At the r2SCAN level, vacancy-assisted Li migration in W2C [P-31m, trigonal] (W sublattice, paired with V_W, rich limits at the elemental references or the onset of spontaneous vacancy formation, other compounds not considered) (remark: this method missed its lab check; diffusion in real samples may be far faster) shows an activation energy of diffusion with equilibrium vacancies, W-rich of 4.44 eV and an activation energy of diffusion with equilibrium vacancies, C-rich of 4.40 eV.

At the HSE06 level, B_Ga-Mn_Ga in wurtzite GaN (charge +1, spin 3/2, about C1 symmetry, nucleus: Ga with 4 N at 1.93 to 2.00 Å, 3.25 Å from the atom with the most spin) (remark: the isotropic part lacks core polarization) shows a Fermi contact term for ⁶⁹Ga of 25.6 MHz and a b(⁶⁹Ga) (axial hf term, A∥ = a + 2b) of 1.46 MHz.

At the r2SCAN+rVV10 level, anatase TiO2 with 1 Mg for Ti and 1 W for Ti in 16 formula units (lowest arrangement found, stress-free, space group Pmm2) (remark: not checked against measurements) shows a smallest of the lattice parameters a, b and c of 3.784 Å, an intermediate unit-cell length of 3.788 Å, a largest lattice constant of 9.555 Å, a formula-unit volume of 34.24 Å3 and a Δr_max from ideal atomic positions of 0.12 Å.

At the r2SCAN level, an O atom (bonded to 4 In at 2.08 to 2.61 Å) in amorphous InZnO_x (In/Zn = 5/1) (quenched sample no. 4, free of defects) (remark: such values missed their lab check; a learned potential made the glass) shows a C_Q(¹⁷O) of 3.59 MHz and a quadrupole asymmetry parameter η of 0.59.

According to PBEsol, grain boundary diffusion of N in bcc W along the Σ3(112)[1-10] symmetric tilt boundary (remark: the same calculation in r2SCAN missed its lab check) has an energy change on segregation from the lowest-energy site in bulk W (negative if energetically favourable) of -1.81 eV.

At the HSE06 level, the point defect Hg_Zr in m-ZrO2 (charge -1, spin 1/2, about C1 symmetry, nucleus: O with 3 Zr at 2.15 to 2.25 Å and 1 Hg at 2.22 Å, 4.37 Å from the atom with the most spin) (remark: this charge is never the stable one) shows an oxygen-17 hyperfine interaction tensor eigenvalue closest to zero of -12.1 MHz, an intermediate-magnitude principal value of the ¹⁷O hyperfine tensor of -12.3 MHz, a ¹⁷O principal hyperfine coupling constant (largest in magnitude) of -55.9 MHz and a core-polarization contribution to the ¹⁷O isotropic hyperfine coupling constant of 12.3 MHz.

According to r2SCAN molecular dynamics, a recoiling Ga atom in GaP [F-43m] (bonded to 4 P, 144-atom cell at 0 K, kicked about 3° off [100], 53° from pointing at a bonded neighbour, on a line that passes 1.8 Å from the P atom 4.2 Å ahead) has a peak kinetic energy of any non-PKA atom (18.8 eV recoil) of 3.4 eV and a peak kinetic energy of any non-PKA atom (20.6 eV recoil) of 4.7 eV.

At the harmonic transition-state theory on optB88-vdW//rev-vdW-DF2 level, the reaction Rh(acac)(cod)* → Rh(acac)* + cod* on Rh(111) precovered with 5.7 NH per nm² (1.57 nm² cell, acac: acetylacetonate, cod: 1,5-cyclooctadiene) (remark: the same calculation in rev-vdW-DF2 missed its lab check on clean surfaces' barriers; any barrier to entering the layer is left out; only an estimate, as no saddle converged; may be too fast, as any rise to the separated fragments isn't counted) shows a base-10 logarithm of the reaction probability per incident gas molecule at 300 °C, if not blocked by the layer of -6.8.

At the r2SCAN level, C_O-H_i in alpha-Al2O3 (μ_tot(q = 0) = 1 μB, μ_tot(q = -1) = 0 μB) shows a mass-weighted lattice relaxation ΔQ between the 0 and -1 charge states of 1.55 amu^½ Å and a largest atom displacement on changing charge state, 0/-1 of 0.52 Å.

At the LAK ΔSCF on r2SCAN geometries level, an O atom (neighbours Ga at 1.91 Å (which has 4 O), Zn at 2.05 Å (4 O), In at 2.27 Å (5 O), In at 2.32 Å (5 O); 2.73 Å from the defect) at an O vacancy (charge 0; the missing O was bonded to 3 In; nearest metals In at 1.7 Å, In at 1.9 Å, In at 2.0 Å, In at 3.6 Å and Zn at 3.7 Å) in amorphous oxide with a metal composition of In:Ga:Zn = 3:1:1 (remark: not checked against measurements; a learned potential made the glass) shows a ΔEB(O 1s) with respect to the pristine-film O average of 0.19 eV.

According to r2SCAN, an O atom (bonded to 3 In and 1 Zn; 2.86 Å from the defect) at an O vacancy holding two H (charge 0; as two H on metals; the missing O was bonded to 3 In; nearest metals In at 1.9 Å, In at 2.3 Å, In at 2.4 Å, Zn at 3.2 Å and Zn at 3.3 Å) in amorphous InZnO_x (In/Zn = 1/1) (remark: not checked against measurements; a learned potential made the glass; includes a lasting rearrangement of the glass; with the core hole its sign may differ) has an O 1s binding energy shift in the initial-state approximation, relative to the O mean in the pristine film of 0.05 eV and a ΔEB(O 1s, initial state) with respect to the same site in the defect-free cell of -0.41 eV.

According to r2SCAN on r2SCAN+rVV10 geometries, a C atom (in C6H18N3Sn; bonded to 3 H and N; one of 6 alike) of the adsorbed product of the step N-H* + Sn(NMe2)4 → N-Sn(NMe2)3* + HNMe2 on (10-10) surface of AlN with one NH2 group bound to each outermost aluminum atom and one hydrogen atom to each outermost nitrogen atom (surface concentration Γ = 1.08 nm⁻²) (remark: the product may have lower forms) has an initial-state Bader charge of C (no core hole) of 0.33 e, a C Bader charge (core-hole state, incl. hole charge) of -0.78 e, a change in adsorbate Bader electron population from the ground state to the core-hole state (overestimates electron transfer) of 0.15 and a range of initial-state C 1s core-level shifts among like atoms (max − min) of 0.51 eV.

At the r2SCAN level, the point defect Al_Hf in polar orthorhombic HfO2 [Pca21, orthorhombic] (μ_tot(q = +1) = 2 μB, μ_tot(q = 0) = 1 μB) (remark: the same atoms are lower as another defect; one charge would lose its carrier to a band; such energies were too low in their lab check) shows a vertical PL energy, conduction band electron captured by the defect at q = +1 of 4.12 eV and a vertical photoionization energy for hole emission from charge state +1 of 0.82 eV.

At the HISS level, missing O atom with 2 H atoms added, near the boundary of amorphous Al2O3 on amorphous InGa3Zn2O8 (0.7 Å deep in a-Al2O3, measured from interface 1) (remark: one site in one model; includes a wider rearrangement of the stack; not checked against measurements) shows a passivation energy gain relative to 2 free H atoms (positive = bound), for charge 0 both with and without the added atoms of 5.50 eV.

At the HSE06 level, a vanadium substitutional on Si neighboring the C self-interstitial in 4H-SiC [P63mc, hexagonal] (4H polytype, charge 0, spin 1/2, on the quasi-cubic site of Si, about Cs symmetry, nucleus: Si with 4 C at 1.84 to 1.90 Å, 3.13 Å from the atom with the most spin, mean of 2 alike) (remark: the isotropic part lacks core polarization) shows a ²⁹Si a_iso of -14.8 MHz and an axial component b of the ²⁹Si hyperfine tensor (A∥ = a + 2b) of -0.82 MHz.

At the r2SCAN-D4//ωB97X-D3(BJ) level, the gas-phase dissociative electron attachment e⁻ + MoCl4(thf)2 → MoCl3(thf)2 + Cl⁻ (thf: tetrahydrofuran) (remark: not checked against measurements) shows a thermodynamic threshold (T = 0 K) of -0.39 eV.